First-principles data

We ran r2SCAN on neutral Se on the S site (SeS) in trigonal Zr$_3$S$_2$Se$_4$ (P$\bar{3}$m1) (pure-element reservoirs, 36-atom supercell) (remark: doubtful: it includes the strain energy of another functional's geometry) and found that its formation energy is 0.41 eV.
We ran r2SCAN on a neutral vacant Ga site (VGa) in CdGa$_2$O$_4$ spinel (pure-element reservoirs, 28-atom supercell) and found that its formation energy is 9.52 eV.
When a neutral vacant Be site (VBe) in α-BeBr$_2$ (30-atom cell, Be-rich growth conditions) is calculated with r2SCAN+D3(BJ), the formation energy is 5.12 eV.
When a neutral H interstitial (H$_{\mathrm{i}}$) in monoclinic Sb$_4$S$_3$Te$_3$ (Cm) (pure-element reservoirs, 30-atom supercell) is calculated with PET-OMAD-S+D3(BJ) (machine-learned potential), the formation energy is 0.83 eV.
When a neutral Na vacancy (14-fold site) in NaPt3B (P6/mmm) (30-atom cell, from the pure elements) is calculated with AM05 (remark: doubtful: it includes the strain energy of another functional's geometry), the formation energy is 1.57 eV.
When a neutral vacant S site (VS) in pyrite-type NiS$_2$ (Pa$\bar{3}$) (24-atom cell, Ni-rich growth conditions) is calculated with MACE-MPA-0 (machine-learned potential), the formation energy is 0.21 eV.
We ran PBEsol on a neutral vacant Pd site (VPd) (6-fold site) in hexagonal LaPd$_5$ (P6/mmm) (36-atom cell, Pd-rich growth conditions) (remark: doubtful) and found that its formation energy is 1.13 eV.
When a neutral vacant S site (VS) (site 4 of 7) in monoclinic W$_2$Mo$_2$SeS$_7$ (Cm) (pure-element reservoirs, 24-atom supercell) is calculated with PBE (remark: doubtful: it includes the strain energy of another functional's geometry), the formation energy is 3.10 eV.